Computed values

crystal  symmetry  system  functional  result
YScSe3  Pnma  -  DFT-r2SCAN  mean on site force constant (Y) 95 N/m; mean on site force constant (Sc) 123 N/m; mean on site force constant (Se) 102 N/m
DyCuSn  P6₃mc, #186  mobile electrons  DFT-HSE06  Seebeck coefficient at 900 K (doping 1e+18 per cm³) -25 μV/K; Seebeck coefficient at 900 K (doping 1e+19 per cm³) -26 μV/K; Seebeck coefficient at 900 K (doping 1e+20 per cm³) -27 μV/K; Seebeck coefficient at 900 K (doping 1e+21 per cm³) -30 μV/K
AgBS2  R3c  electrons  r2SCAN+SOC  Seebeck coefficient at 900 K (doping 1e+18 per cm³) -764 μV/K; Seebeck coefficient at 900 K (doping 1e+19 per cm³) -566 μV/K; Seebeck coefficient at 900 K (doping 1e+20 per cm³) -368 μV/K; Seebeck coefficient at 900 K (doping 1e+21 per cm³) -169 μV/K
MoN₂  P6̄m2, #187  -  DFT-r2SCAN  powder d 26.1 pm/V; largest d with pump and harmonic polarised alike 37.9 pm/V; Miller ratio 0.010 pm/V
FeIn₂Se₄  I4̄2m, #121  -  r2SCAN+rVV10  rms displacement along one axis at 0 K (Fe) 0.050 Å; rms displacement along one axis at 0 K (In) 0.042 Å; rms displacement along one axis at 0 K (Se) 0.046 Å
TeO2  Ima2  holes  r2SCAN+SOC  highest power factor over relaxation time (300 K) 17 ×10¹⁰ W/(m K² s); highest power factor over relaxation time (600 K) 29 ×10¹⁰ W/(m K² s); highest power factor over relaxation time (900 K) 36 ×10¹⁰ W/(m K² s)
GaVF6  R-3  -  r2SCAN+U  energy of formation -3.1 eV/atom
Sr3AlAs3  Cmce  electrons  r2SCAN+SOC  highest power factor over relaxation time (300 K) 3.9 ×10¹⁰ W/(m K² s); highest power factor over relaxation time (600 K) 12 ×10¹⁰ W/(m K² s); highest power factor over relaxation time (900 K) 21 ×10¹⁰ W/(m K² s)